When InZr4GeN2 in P-6m2, #187 is calculated with r²SCAN, the volume per atom is 16.7 A^3/atom. When Ta6O13 in C2/m is calculated with r²SCAN, the volume per atom is 13.4 A^3/atom. When VCoO3 in P-1, #2 is calculated with r2SCAN+U, the stiffness matrix element C44 is 66.9 GPa, the stiffness matrix element C55 is 61.2 GPa, the stiffness matrix element C66 is 98.0 GPa, the stiffness matrix element C14 is -5.6 GPa, the stiffness matrix element C15 is 15.0 GPa and the stiffness matrix element C16 is 0.6 GPa. When In2Pt5S6 in P21/c, #14 is calculated with r²SCAN, the shortest Pt–S distance is 2.30 angstrom and the shortest Pt–In distance is 2.96 angstrom. When MoFeCa2O6 in C2/m, #12 is calculated with r2SCAN+U, the mean net atomic charge of Ca from Bader analysis is 1.62 e, the mean net atomic charge of Fe from Bader analysis is 1.56 e, the mean net atomic charge of Mo from Bader analysis is 2.87 e and the mean net atomic charge of O from Bader analysis is -1.28 e. We ran HSE06 on PdCdK2O4 in P2/m, #10 and found that its theoretical min. direct gap is 2.09 eV and its theoretical E_gap with SO coupling is 1.61 eV. When Ga2PdSc2 in P4/mbm, #127 is calculated with r²SCAN, the ε2^inter(0.5 eV) is 28, the ε2^inter(0.75 eV) is 43, the ε2^inter(1 eV) is 40, the ε2^inter(1.25 eV) is 22, the ε2^inter(1.5 eV) is 18 and the ε2^inter(2 eV) is 20. We ran r²SCAN on ScTiP in P4/nmm and found that its abs(CQ) for Ti is 5.74 MHz, its highest Ti NQR frequency is 1.23 MHz and its EFG Vzz (P) is 0.02 ×10²¹ V/m².